DFT results

When an In atom (bonded to 5 O; 3.73 Å from the defect) at an O vacancy (charge 0; the missing O was bonded to 2 In and 1 Ga; nearest metals In at 1.7 Å, In at 1.8 Å, Ga at 2.2 Å, Ga at 2.9 Å and In at 3.4 Å) in InGaZnO4 (amorphous, low density, 5.24 g/cm³) is calculated with HSE06 on r2SCAN geometries (remark: such values missed their lab check, which had only other elements; a learned potential made the glass), the ¹¹⁵In NQCC (C_Q) is -236 MHz.